First-principles data

At the GGA-PBE level, a (11-20) slab of 15R-zinc sulphide (film thickness 3.8 Å) shows a mean distance to the nearest neighbour of 2.264 Å, a distance between the film's outermost nuclei of 2.235 Å and a shortest distance between two atoms of 2.263 Å.

At the MACE-MPA-0+D3(BJ) (machine-learned potential) level, Cd2AsCl [P3m1, trigonal] (remark: doubtful: it relaxed to a cell whose proportions differ from the given one's by over 8%; without LO-TO splitting) shows a highest zone-center phonon frequency of 209 cm-1.

According to HSE, a (11-20) slab of CsRbClI [R3m, rhombohedral] (film thickness 5.1 Å) has an ionization energy of 6.04 eV.

According to GGA-PBE, a (110) slab of VAl [P4/mmm, tetragonal] (film thickness 15.1 Å) has a density of states within about 0.2 eV of the Fermi level of 0.750 states/eV per atom.

According to GGA-PBEsol, a (001) slab of NaCl-type hafnium monocarbide (film thickness 11.5 Å) has a density of states within about 0.2 eV of the Fermi level of 0.148 states/eV per atom.

According to GGA-PBE, corundum V2O3 [R-3c] has a net magnetic moment of 0.45 μB/atom.

At the PET-MAD-S 1.6 (machine-learned potential) level, Ir3Te5Se [Cm, monoclinic] shows a shear modulus (Hill average) of 47.09 GPa, a Young's modulus (Hill average) of 120.1 GPa, a highest zone-centre vibration of the computed cell of 218.9 cm⁻¹, an energy of mixing from IrTe2 and IrSe2 in the C2/m structure of -7.323 meV/atom, a Poisson's ratio (Hill average) of 0.275 and a longitudinal speed of sound in a polycrystal of 3.869 km/s.

According to WC, a neutral Pb-on-Bi antisite (site 2 of 2) in PbBi2ZrO6 [R3] (30-atom cell) (remark: doubtful: the moment doesn't fit the electron count, so bands are partly filled on this k-mesh) has a net spin moment of the cell of 0.875 μB and a largest spin moment on one atom of 0.184 μB.

At the PET-OMAD-S (machine-learned potential) level, Hg2AsI [R3m, rhombohedral] shows a bulk modulus of 27 GPa.

At the r²SCAN level, a sheet of In4Te2SeS shows an ionization energy of 5.91 eV.

According to GGA-PBEsol, a (11-20) slab of CdSiCTe [P3m1, trigonal] (film thickness 5.8 Å) has a surface energy of 0.44 J/m2.

According to HSE06@PBE, the (100) surface of BaCdSbF [P4/nmm] (7.0 Å film) has an electron affinity of 2.60 eV.

According to rev-vdW-DF2, a sheet of rhombohedral graphite (C) [R-3m] (2 layers) has a mean distance to the nearest neighbour of 1.423 Å.

At the DFT-LDA level, a (001) slab of MoSi2-type Au2Al [I4/mmm, tetragonal] (film thickness 8.7 Å) shows a work function of 5.09 eV.

In experiments on bulk LiBr (NaCl structure, Fm-3m), the band gap is 7.6 eV. At the HSE06@PBE level, a (001) slab of NaCl-type lithium bromide (film thickness 13.5 Å) shows a calculated band gap of 6.07 eV.

According to GGA-PBEsol, Zr3RhCu2 [Cmmm, orthorhombic] has a lattice constant a of 4.532 Å, a lattice constant b of 13.57 Å, a lattice constant c of 3.305 Å, a density of 8.229 g/cm³, a mean distance to the nearest neighbour of 2.776 Å and a shortest distance between two atoms of 2.767 Å.

At the GGA-PBEsol level, Ir2SbAsS2 [P2_1, monoclinic] shows a calculated smallest direct gap of 1.533 eV.

According to PET-OMat-S (machine-learned potential), a (0001) slab of β-molybdenum disilicide (film thickness 8.8 Å) has a surface energy of 1.71 J/m2.

At the PW91 level, a neutral Ga vacancy in InGaAl2O6 [R3] (40-atom cell, from the pure elements) (remark: doubtful: it includes the strain energy of another functional's geometry) shows a formation energy of 8.46 eV.

At the rVV10 level, a neutral Se interstitial in W4Se5Te3 [Cm] (24-atom cell) (remark: doubtful: the cells may differ in a second way, such as a distortion that only some of them made, so their differences needn't come from the stated change) shows a calculated widest gap near the Fermi level of 0.360 eV and a calculated gap between filled and empty levels of 0.360 eV.

At the GGA-PBEsol level, a neutral P monovacancy (V_P) in AlB2N2P [Imm2, orthorhombic] (30-site supercell) shows a largest shift of a host atom of 0.463 Å.

According to GGA-PBEsol, a (100) slab of KCu3S2 [C2/m, monoclinic] (film thickness 13.2 Å) has an electron affinity of 3.11 eV.

At the GGA-PBE level, Cu on the Mg site (Cu_Mg) in MgSnSSe [R3m, rhombohedral] (site fraction 1/7) (remark: doubtful: it includes the strain energy of another functional's geometry) shows a substitution energy of 2.60 eV.

According to GGA-PBEsol, a neutral Al monovacancy (V_Al) (site 1 of 7) in WAl4 [P1, triclinic] (30-atom simulation cell, W-rich chemical potentials) (remark: doubtful: it relaxed to a cell whose proportions differ from the given one's by over 8%) has a formation energy of 2.93 eV.